According to DD-RSH-CAM, vanadium incorporated on the C sublattice in beta-SiC (remark: less sure for a partly filled d or f shell; this method missed its lab check) has an E(3+/2+) - E_VBM of 0.74 eV, an E_CBM - E(3+/2+) of 1.71 eV, an E(2+/1+) - E_VBM of 1.40 eV, an E_CBM - E(2+/1+) of 1.05 eV, an E(1+/0) - E_VBM of 1.97 eV and a donor ionization energy (1+/0) of 0.47 eV.

According to dielectric-dependent range-separated hybrid r²SCAN, In on Sn's site beside a vacancy of S in free-standing monolayer 1T-SnS2 (remark: such values missed their lab check) has an E(1+/0) - E_VBM of 2.30 eV, a donor ionization energy (1+/0) of 1.28 eV, an ε(+1/0) − E_vac of -5.72 eV, an acceptor ionization energy (0/1-) of 2.68 eV, an E_CBM - E(0/1-) of 0.91 eV and an ε(0/-1) − E_vac of -5.35 eV.